Crystal, Symmetry, Theory, Remark, ΔE_mix vs. I4 MoOCl4 and I4 MoOBr4 [meV per atom]
Br7 Cl1 Mo2 O2, P1, LDA, doubtful: it includes the strain energy of another functional's geometry, 1.057